polar orthorhombic (Pca21) Hf0.5Zr0.5O2, (001) film at +1% biaxial strain, one quasi-random Hf16Zr16O64 cell, lowest unconstrained path found for polarization reversal in 32 formula units
functional: HSE06 on r²SCAN+rVV10 geometries
remark: the saddle is unconfirmed
calculated band gap (at the transition state): 5.80 eV

alpha-Al2O3 [#167], ruthenium incorporated on the aluminum sublattice, μ_tot(q = +1) = 2 μB, μ_tot(q = 0) = 1 μB
functional: hybrid DFT (HSE06)
remark: from an extrapolated curve; such barriers missed their lab check, and real ones can be far lower
classical capture barrier from the configuration-coordinate curves (hole capture at charge 0): 0.76 eV

wurtzite AlN with In on 16.7% of the cation sites, (0001) film at -1% biaxial strain, one quasi-random Al40In8N48 cell
functional: r²SCAN+rVV10
effective coordination number of Al: 4.0
mean bond length of Al: 1.890 Å
effective coordination number of In: 4.0
mean bond length of In: 2.105 Å
effective coordination number of N: 3.8
mean bond length of N: 1.908 Å

a-InGaZnO (In:Ga:Zn = 1:3:6), O atom (bonded to 2 Ga and 1 Zn at 1.84 to 1.97 Å), quenched, defect-free, sample ID 3
functional: LAK on r²SCAN geometries
remark: such values missed their lab check; a learned potential made the glass
quadrupole coupling C_Q of ¹⁷O: 5.00 MHz

the intermediate in the aqueous cleavage of the In-P bond of InCl2(H2O)-PH2 (a cluster model of InP) by water, 3 further explicit waters, in pure water, hydrolysis; at this point: with the bond whole and no new group other than water on the metal
functional: B3LYP-D4/C-PCM
In-P distance (bond to the leaving group): 2.695 Å

atomic F on the Si-terminated C54-TiSi2(111) surface, axes a < b < c, the most weakly bound atom of an adsorbed layer of 10.3 F atoms/nm² (7 per cell), with the others left on the surface, most stable site
functional: rev-vdW-DF2
remark: the clean surface is partly reconstructed; the layer reconstructs the surface, and other reconstructions may be lower
height of F above the clean surface's top atoms: 0.90 Å
distance from F to the nearest Si: 1.72 Å
distance from F to the nearest Ti: 2.16 Å
distance from F to the nearest other F of the layer: 2.51 Å
Bader charge of F: -0.84 e

clean (0001) facet of Ru, reaction Ru(chd)(CO)3 → Ru(chd)(CO)2* + CO* (Ru(chd)(CO)3 = tricarbonyl(1,3-cyclohexadiene)ruthenium) at a full inhibitor layer of 3-hexyne (bound by hexyne → C6H9* + ½ H2; 3.2 per nm²), less one molecule per cell,, 1.57 nm² supercell, gas pressure 10 Pa
functional: transition-state theory on rev-vdW-DF2//r²SCAN+rVV10
remark: not checked against measurements; from a constrained structure, not a true saddle; other bonds change too; the inhibitors move aside, over an unknown barrier; the rate leaves out the wait in a deeper state, so may be far too fast; the top may be a constrained point on the way into the layer; with estimated vibrations
log10 of the net rate per site in s⁻¹, ignoring competing reactions (150 °C): -6.2
log10 of the net rate per site in s⁻¹, ignoring competing reactions (250 °C): -5.7
log10 of the net rate per site in s⁻¹, ignoring competing reactions (350 °C): -5.3

wurtzite-type GaN with gadolinium substituted on 50% of the cation sites, unstressed, disorder represented by a single Ga24Gd24N48 quasirandom cell
functional: r²SCAN+rVV10
effective coordination number of Ga: 3.8
mean bond length of Ga: 1.971 Å
effective coordination number of Gd: 4.1
mean bond length of Gd: 2.296 Å
effective coordination number of N: 3.4
mean bond length of N: 2.073 Å

monoclinic HfO2 [#14], iron interstitial, charge +1, spin 3/2, about Ci symmetry, nucleus: O with 1 Fe at 2.01 Å and 3 Hf at 2.09 to 2.18 Å, 2.01 Å from the atom with the most spin, mean of 2 alike
functional: hybrid DFT (HSE06)
principal ¹⁷O hyperfine value (smallest in size): -7.40 MHz
principal ¹⁷O hyperfine value (middle in size): -8.47 MHz
principal ¹⁷O hyperfine value (largest in size): -13.7 MHz
core-polarization part of the isotropic ¹⁷O hyperfine coupling: 1.84 MHz

aqueous cleavage of the Si-N bond of SiCl(OH)2-NHSiH3 (a cluster model of nitride with leftover Cl) by OH⁻, 1 M etchant, 3 more waters treated explicitly, associative channel
functional: PBE0-D3(BJ)/SMD//B3LYP-D4
remark: this method missed its lab check; a lower path may exist; ωB97M-V's Si-N barriers are far below those from measured etch rates
Gibbs energy barrier at 25 °C (largest rise from the reactants or any minimum reached first): 66.9 kJ/mol
log10 of the Eyring rate per bond in s⁻¹ (25 °C, 1 mol/L of etchant): 1.1

bare bixbyite In2O3(111), reaction In* + TaF5(g) → [1 Ta in In's place, with 2 F adsorbed]* + InF3(g) at a top In atom (originally bonded to 5 O), 1.78 nm² cell
functional: HSE06-D3(BJ)//r²SCAN+rVV10
remark: not checked against measurements
reaction energy of the conversion: 0.39 eV

InGaZnO4 [#10], vacant indium site, Ga and Zn ordered in rows, charge 0, spin 1/2, on the In site with 6 O at a mean 2.19 Å, about C1 symmetry, nucleus: O with 1 O at 1.31 Å and 1 In at 2.41 Å, part of the defect and with the most spin
functional: r²SCAN on HSE06 geometries
remark: the state is in doubt; in a test radical the isotropic part was over 25% off the all-electron value
isotropic ¹⁷O hyperfine coupling a: -71.4 MHz
axial ¹⁷O hyperfine coupling b (A∥ = a + 2b): -84.8 MHz